Simulation summary

Calculations on MnSb2F12 (#2) with r2SCAN+U+rVV10 yield an electron effective mass parallel to the layers of 0.78 m_e, an electron DOS mass mde of 0.75 m_e, an effective DOS Nc (T = 300 K) of 1.6e+19 cm⁻³, a splitting between the lowest CB and the next like-spin CB of 0.94 eV, a mh* of 28 m_e and an effective hole mass in the layer plane of 19 m_e.

With r2SCAN+U+rVV10, we obtain for AgMn5Cl12 (C2/m) an electron effective mass parallel to the layers of 9.4 m_e, an electron DOS mass mde of 8.7 m_e, an effective DOS Nc (T = 300 K) of 6.4e+20 cm⁻³, a splitting between the lowest CB and the next like-spin CB of 3.77 eV, a mh* of 8.2 m_e and an effective hole mass in the layer plane of 5.7 m_e.

Calculations on MnS2 (#11) with r2SCAN+rVV10 yield an electron effective mass parallel to the layers of 0.76 m_e, an electron DOS mass mde of 1.7 m_e, an effective DOS Nc (T = 300 K) of 5.5e+19 cm⁻³, a splitting between the lowest CB and the next like-spin CB of 0.16 eV, a mh* of 0.59 m_e and an effective hole mass in the layer plane of 0.41 m_e.

With r2SCAN+rVV10, we obtain for In4Te3Se (#31) an electron effective mass parallel to the layers of 0.38 m_e, an electron DOS mass mde of 0.56 m_e, an effective DOS Nc (T = 300 K) of 1e+19 cm⁻³, an energy distance from the lowest conduction band to the next of 0.49 eV, a mh* of 0.39 m_e and an effective hole mass in the layer plane of 0.44 m_e.

Calculations on HgHI (C2) with r2SCAN+rVV10 yield an electron effective mass parallel to the layers of 0.58 m_e, an electron DOS mass mde of 1.5 m_e, an effective DOS Nc (T = 300 K) of 4.7e+19 cm⁻³, an energy distance from the lowest conduction band to the next of 1.31 eV, a mh* of 4.9 m_e and an effective hole mass in the layer plane of 4.2 m_e.

With r2SCAN+rVV10, we obtain for C3H6MnN4O4 (Pca21) an electron effective mass parallel to the layers of 7.5 m_e, an electron DOS mass mde of 4.2 m_e, an effective DOS Nc (T = 300 K) of 2.1e+20 cm⁻³, a splitting between the lowest CB and the next like-spin CB of 0.00 eV, a valence-band density-of-states effective mass of 25 m_e and an effective valence band density of states (300 K) of 3e+21 cm⁻³.

With r2SCAN+rVV10, we obtain for PrYNBr3 (#12) an electron effective mass parallel to the layers of 1.5 m_e, an electron DOS mass mde of 1.5 m_e, an effective DOS Nc (T = 300 K) of 4.6e+19 cm⁻³, an energy distance from the lowest conduction band to the next of 1.35 eV, a mh* of 2.5 m_e and an effective hole mass in the layer plane of 1.7 m_e.

With r2SCAN+rVV10, we obtain for BaSbS2F (#2) an electron effective mass parallel to the layers of 0.39 m_e, an electron DOS mass mde of 1.2 m_e, an effective DOS Nc (T = 300 K) of 3.2e+19 cm⁻³, an energy distance from the lowest conduction band to the next of 0.37 eV, a mh* of 4.4 m_e and an effective hole mass in the layer plane of 3.1 m_e.

Calculations on In2ZrSe3 (#11) with r2SCAN+rVV10 yield an electron effective mass parallel to the layers of 0.57 m_e, an electron DOS mass mde of 2.5 m_e, an effective DOS Nc (T = 300 K) of 1e+20 cm⁻³, an energy distance from the lowest conduction band to the next of 0.00 eV, a mh* of 0.37 m_e and an effective hole mass in the layer plane of 0.29 m_e.

Calculations on C6H18FeHgN4S5Sb2 (P-1) with r2SCAN+rVV10 yield an electron effective mass parallel to the layers of 41 m_e, an electron DOS mass mde of 14 m_e, an effective DOS Nc (T = 300 K) of 1.3e+21 cm⁻³, a splitting between the lowest CB and the next like-spin CB of 0.24 eV, a valence-band density-of-states effective mass of 18 m_e and an effective valence band density of states (300 K) of 1.9e+21 cm⁻³.

With r2SCAN+rVV10, we obtain for C12H12CdI2N6 (#2) an electron effective mass parallel to the layers of 12 m_e, an electron DOS mass mde of 6.7 m_e, an effective DOS Nc (T = 300 K) of 4.4e+20 cm⁻³, an energy distance from the lowest conduction band to the next of 0.66 eV, a mh* of 0.83 m_e and an effective hole mass in the layer plane of 0.56 m_e.

Calculations on Dy(H2PO2)3 (#12) with r2SCAN+rVV10 yield an electron effective mass parallel to the layers of 1.2 m_e, an electron DOS mass mde of 2.0 m_e, an effective DOS Nc (T = 300 K) of 7.3e+19 cm⁻³, an energy distance from the lowest conduction band to the next of 0.09 eV, a mh* of 4.5 m_e and an effective hole mass in the layer plane of 5.5 m_e.

Calculations on CuBrCl (Cmc21) with r2SCAN+rVV10 yield an electron effective mass parallel to the layers of 10 m_e, an electron DOS mass mde of 11 m_e, an effective DOS Nc (T = 300 K) of 8.7e+20 cm⁻³, a splitting between the lowest CB and the next like-spin CB of 0.00 eV, a mh* of 4.9 m_e and an effective hole mass in the layer plane of 5.8 m_e.

With r2SCAN+rVV10, we obtain for AuSCl (#2) an electron effective mass parallel to the layers of 0.30 m_e, an electron DOS mass mde of 0.48 m_e, an effective DOS Nc (T = 300 K) of 8.4e+18 cm⁻³, an energy distance from the lowest conduction band to the next of 2.54 eV, a mh* of 2.2 m_e and an effective hole mass in the layer plane of 1.9 m_e.

Calculations on Bi3B5O12 (#62) with r2SCAN+rVV10 yield an electron effective mass parallel to the layers of 0.79 m_e, an electron DOS mass mde of 2.4 m_e, an effective DOS Nc (T = 300 K) of 9.2e+19 cm⁻³, an energy distance from the lowest conduction band to the next of 0.00 eV, a mh* of 3.0 m_e and an effective hole mass in the layer plane of 3.1 m_e.

With r2SCAN+rVV10, we obtain for AlCl3 (#12) an electron effective mass parallel to the layers of 1.1 m_e, an electron DOS mass mde of 1.7 m_e, an effective DOS Nc (T = 300 K) of 5.4e+19 cm⁻³, an energy distance from the lowest conduction band to the next of 0.60 eV, a mh* of 1.9 m_e and an effective hole mass in the layer plane of 2.2 m_e.

Calculations on MnSbSe2I (#12) with r2SCAN+rVV10 yield an electron effective mass parallel to the layers of 0.32 m_e, an electron DOS mass mde of 1.2 m_e, an effective DOS Nc (T = 300 K) of 3.4e+19 cm⁻³, a splitting between the lowest CB and the next like-spin CB of 0.40 eV, a mh* of 0.95 m_e and an effective hole mass in the layer plane of 1.1 m_e.

With r2SCAN+rVV10, we obtain for C4H14Cl2NO8Sm (P21) an electron effective mass parallel to the layers of 2.1 m_e, an electron DOS mass mde of 2.5 m_e, an effective DOS Nc (T = 300 K) of 9.9e+19 cm⁻³, an energy distance from the lowest conduction band to the next of 0.21 eV, a mh* of 9.1 m_e and an effective hole mass in the layer plane of 6.7 m_e.

Calculations on Sc(ClO4)2(OH)·H2O (#14) with r2SCAN+rVV10 yield an electron effective mass parallel to the layers of 17 m_e, an electron DOS mass mde of 21 m_e, an effective DOS Nc (T = 300 K) of 2.4e+21 cm⁻³, an energy distance from the lowest conduction band to the next of 0.00 eV, a valence-band density-of-states effective mass of 30 m_e and an effective valence band density of states (300 K) of 4.1e+21 cm⁻³.

Calculations on NaC6O2Br4 (#14) with r2SCAN+rVV10 yield an electron effective mass parallel to the layers of 3.4 m_e, an electron DOS mass mde of 8.4 m_e, an effective DOS Nc (T = 300 K) of 6.2e+20 cm⁻³, a splitting between the lowest CB and the next like-spin CB of 0.00 eV, a mh* of 4.6 m_e and an effective hole mass in the layer plane of 3.1 m_e.

Calculations on CrSb2S4Br (#12) with r2SCAN+rVV10 yield an electron effective mass parallel to the layers of 1.3 m_e, an electron DOS mass mde of 2.3 m_e, an effective DOS Nc (T = 300 K) of 9e+19 cm⁻³, a splitting between the lowest CB and the next like-spin CB of 0.23 eV, a mh* of 0.84 m_e and an effective hole mass in the layer plane of 0.64 m_e.

With r2SCAN+rVV10, we obtain for YS2Cl2 (P-1) an electron effective mass parallel to the layers of 8.9 m_e, an electron DOS mass mde of 11 m_e, an effective DOS Nc (T = 300 K) of 9.7e+20 cm⁻³, an energy distance from the lowest conduction band to the next of 1.76 eV, a mh* of 10 m_e and an effective hole mass in the layer plane of 10 m_e.

With r2SCAN+rVV10, we obtain for artroeite (PbAl(OH)2F3) an electron effective mass parallel to the layers of 1.1 m_e, an electron DOS mass mde of 1.0 m_e, an effective DOS Nc (T = 300 K) of 2.5e+19 cm⁻³, an energy distance from the lowest conduction band to the next of 0.71 eV, a mh* of 3.3 m_e and an effective hole mass in the layer plane of 8.2 m_e.

Calculations on Au3F8 (#14) with r2SCAN+rVV10 yield an electron effective mass parallel to the layers of 5.2 m_e, an electron DOS mass mde of 6.3 m_e, an effective DOS Nc (T = 300 K) of 4e+20 cm⁻³, a splitting between the lowest CB and the next like-spin CB of 0.00 eV, an energy separation to the opposite-spin conduction band minimum of 0.68 eV and a mh* of 21 m_e.

Calculations on LiI·2H2O (#2) with r2SCAN+rVV10 yield an electron effective mass parallel to the layers of 0.40 m_e, an electron DOS mass mde of 0.39 m_e, an effective DOS Nc (T = 300 K) of 6.2e+18 cm⁻³, an energy distance from the lowest conduction band to the next of 1.48 eV, a mh* of 5.1 m_e and an effective hole mass in the layer plane of 7.1 m_e.

With r2SCAN+U+rVV10, we obtain for FeSi2O6 (#15) an electron effective mass parallel to the layers of 26 m_e, an electron DOS mass mde of 27 m_e, an effective DOS Nc (T = 300 K) of 3.5e+21 cm⁻³, a splitting between the lowest CB and the next like-spin CB of 0.00 eV, a mh* of 7.3 m_e and an effective hole mass in the layer plane of 4.9 m_e.

Calculations on Mg3(TeO3)2Cl2 (#12) with r2SCAN+rVV10 yield an electron effective mass parallel to the layers of 0.85 m_e, an electron DOS mass mde of 1.5 m_e, an effective DOS Nc (T = 300 K) of 4.5e+19 cm⁻³, an energy distance from the lowest conduction band to the next of 0.81 eV, a mh* of 3.0 m_e and an effective hole mass in the layer plane of 4.6 m_e.

With r2SCAN+rVV10, we obtain for SiAs (#36) an electron effective mass parallel to the layers of 0.35 m_e, an electron DOS mass mde of 0.91 m_e, an effective DOS Nc (T = 300 K) of 2.2e+19 cm⁻³, an energy distance from the lowest conduction band to the next of 0.00 eV, a mh* of 1.4 m_e and an effective hole mass in the layer plane of 1.7 m_e.

Calculations on GaSiSe (#166) with r2SCAN+rVV10 yield an electron effective mass parallel to the layers of 0.21 m_e, an electron DOS mass mde of 0.23 m_e, an effective DOS Nc (T = 300 K) of 2.7e+18 cm⁻³, an energy distance from the lowest conduction band to the next of 0.45 eV, a mh* of 0.30 m_e and a valence-band density-of-states effective mass of 0.55 m_e.

Calculations on Pb2IF3 (Cmcm) with r2SCAN yield an electron effective mass parallel to the layers of 0.42 m_e, an electron DOS mass mde of 0.52 m_e, an effective DOS Nc (T = 300 K) of 9.5e+18 cm⁻³, an energy distance from the lowest conduction band to the next of 0.00 eV, a mh* of 1.3 m_e and an effective hole mass in the layer plane of 0.89 m_e.

Calculations on PSe2 (#12) with r2SCAN+rVV10 yield an electron effective mass parallel to the layers of 0.25 m_e, an electron DOS mass mde of 0.69 m_e, an effective DOS Nc (T = 300 K) of 1.4e+19 cm⁻³, an energy distance from the lowest conduction band to the next of 0.32 eV, a mh* of 0.25 m_e and an effective hole mass in the layer plane of 0.17 m_e.

With r2SCAN+rVV10, we obtain for CuRe2O8 (#2) an electron effective mass parallel to the layers of 15 m_e, an electron DOS mass mde of 12 m_e, an effective DOS Nc (T = 300 K) of 9.9e+20 cm⁻³, a splitting between the lowest CB and the next like-spin CB of 1.82 eV, an energy separation to the opposite-spin conduction band minimum of 1.88 eV and a mh* of 5.6 m_e.